Simulation summary

SevenNet-l3i5 (machine-learned potential) gives a Sr substitutional on Ba (SrBa) in barium niobium oxide (BaNb4O6) (P4/mmm) (1 out of 4) a ΔE_sub of 0.17 eV.

HSEsol predicts that yttrium vanadium germanide (YVGe) (P4/nmm) has a N(E) within ~0.2 eV of E_F of 0.367 states/eV per atom, a spin polarization P close to the Fermi level of 53.78 % and a highest spin moment of any atom of 0.252 μ_B.

r²SCAN+D3(BJ)-ATM predicts that a Sn substitutional on Ga (SnGa) in As1 Ga1 In2 P2 (I-4m2) (1 out of 5) has a ΔE_sub of 1.48 eV.

r2SCAN gives the (10-10) surface of VIr3 intermetallic (P63/mmc) (slab thickness = 9.4 Å) a work function of 5.18 eV.

r2SCAN predicts that the (100) surface of ordered In0.8Ga0.2As (I-4m2) (slab thickness = 4.2 Å) has an E_vac − E_VBM of 5.29 eV.

HSE06 predicts that Ir4CuPd3 (C222) has an atomic volume of 13.9 A^3/atom.

LDA predicts that an Al substitutional on In (AlIn) (next to 1 P and 3 Sb) in ordered In0.5Ga0.5P0.5Sb0.5 (Cm) (1 out of 9) (remark: doubtful: it includes the strain energy of another functional's geometry) has a ΔE_sub of -0.46 eV.

r2SCAN predicts that ordered Cd0.8Zn0.2S0.2Te0.8 (R3m) has a calculated min. direct gap of 0.771 eV.

r2SCAN gives ordered Hf0.5Zr1.5Ni3 (Cm) a formation enthalpy of -0.38 eV per atom.

PBEsol+DMFT gives Mn3Au4 intermetallic (I4/mmm) (remark: not the ground state) a largest screened d-shell local moment in the paramagnetic phase of 3.823 μ_B and a largest instantaneous d-shell magnetic moment of 3.918 μ_B.

PBEsol gives CoNiCu3 (I4mm) a N(E) within ~0.2 eV of E_F of 0.616 states/eV per atom, a spin polarization P close to the Fermi level of -45.13 %, a Voigt–Reuss–Hill shear modulus of 80.26 GPa, a Hill-averaged Young's modulus of 211.2 GPa, a C11 of 333.1 GPa and a C12 of 87.66 GPa.

LDA predicts that a sheet of CoAsO4 (C2/m) (4 layers) has a conduction band minimum below the vacuum level of 6.40 eV.

r2SCAN predicts that neutral antisite Rh on the Pd sublattice (RhPd) in RuRh6Pd intermetallic (P4/mmm) (supercell of 32 atoms) has a mean radial shift ⟨Δr⟩ of the defect's first neighbours (negative if inward) of -0.021 Å and a displacement d_max of the most displaced host atom of 0.028 Å.

SOGGA11 gives an As substitutional on O (AsO) (4-fold site) in güggenite (MgCu2O3) (1 out of 24) a N(E) within ~0.4 eV of E_F of 0.389 states/eV per atom.

r2SCAN predicts that barium ruthenium phosphide (BaRuP) (P4/nmm) has a unit cell dimension a of 4.056 Å, a c-axis lattice parameter of 10.01 Å, a ρ of 5.433 g/cm^3, an average nearest-neighbor distance of 2.665 Å and a shortest interatomic contact of 2.331 Å.

MS0 predicts that a P substitutional on N (PN) in rock-salt CeN (25% P substitution) (remark: doubtful) has a net magnetic moment of the simulation cell (spin only) of 2.983 μ_B.

r²SCAN+D3(BJ)-ATM predicts that sphalerite-type CdSe has a calculated energy gap of 1.07 eV. When CdSe (F-43m) is measured, the band gap is 1.7 eV (zincblende, 300 K).

HISS gives the (001) surface of AgGaOS (P21/c) (14.6 Å film) a calculated energy gap of 2.98 eV.

PBEsol predicts that the (010) surface of BaMg5Pt2 (Immm) (8.2 Å film) (remark: doubtful) has a N(E) within ~0.2 eV of E_F of 0.487 states/eV per atom.

r2SCAN gives a Bi substitutional on Mo (BiMo) in A15 Mo3Al (Pm-3n) (1 out of 24) a N(E) within ~0.4 eV of E_F of 0.516 states/eV per atom.

HSE06 predicts that neutral antisite In on the Ga sublattice (InGa) in MgIn4Ga4 intermetallic (I4/mmm) (supercell of 27 atoms) has a N(E) within ~0.4 eV of E_F of 0.361 states/eV per atom.

PBEsol predicts that a neutral Se-on-Te antisite (site 2 of 2) in Ge7S3Se2Te2 (Cm) (42-atom cell) has a mean radial shift ⟨Δr⟩ of the defect's first neighbours (negative if inward) of -0.089 Å and a displacement d_max of the most displaced host atom of 0.192 Å.

PBEsol predicts that CrMoRu6Al4 intermetallic (Amm2) has a total magnetic moment per atom of 0.11 Bohr magnetons per atom.

HSE06 gives the (11-20) surface of barium palladium germanide (BaPd2Ge) (P63/mmc) (slab thickness = 6.6 Å) (remark: doubtful: it includes the strain energy of another functional's geometry) a surface energy σ of 0.79 J m⁻².

PBEsol+DMFT predicts that a Be substitutional on Si (BeSi) in cobalt aluminum silicide (Co2AlSi2) (P-3m1) (25% Be substitution) has a largest screened d-shell local moment in the paramagnetic phase of 0.144 μ_B and a largest instantaneous d-shell magnetic moment of 1.314 μ_B.

r2SCAN gives an Ag substitutional on Mg (AgMg) in magnesium beryllium tin arsenide (MgBeSn2As4) (I-4) (1 out of 4) a ΔE_sub of 1.99 eV.

r2SCAN predicts that ordered BaMg0.25Zn0.75Ge (Imm2) has a formation enthalpy of -0.57 eV per atom.

PBEsol gives the (110) surface of HoAsO4 (I41/amd) (7.5 Å film) an E_vac − E_VBM of 6.45 eV.

rMS-RPBEl predicts that Ca substituting for Nb in NbIr (P4/mmm) (1 in 16) (remark: doubtful: it includes the strain energy of another functional's geometry) has a ΔE_sub of 2.63 eV.

r²SCAN+rVV10 predicts that barium osmium iron oxide (BaOsFeO6) (P312) (remark: doubtful: the run may have ended in a false, metastable or unconverged electronic or spin state) has a N(E) within ~0.4 eV of E_F of 0.389 states/eV per atom, a spin polarization P close to the Fermi level of -60.66 % and a highest spin moment of any atom of 1.473 μ_B.

r2SCAN predicts that Np2Pd2In intermetallic (P4/mbm) (remark: not the ground state) has an atomic volume of 23.0 A^3/atom.

LDA predicts that Cl3 Cr1 Cs2 I3 In1 (Fmm2) has a total magnetic moment per atom of 0.30 Bohr magnetons per atom.